Simulation summary

Crystal & Symmetry & Case & Theory & Remark & ⁹¹Zr quadrupole coupling constant C$_{Q}$ [MHz] & Quadrupolar asymmetry parameter η$_{Q}$ \\
\hline
monoclinic ZrO2 & P21/c & Tc on Zr's site, charge -1, spin 1, about C1 symmetry, nucleus: Zr with 7 O at 2.05 to 2.27 Å, 3.18 Å from the atom with the most spin & HSE06 hybrid DFT & not checked against measurements & -19.7 & 0.39 \\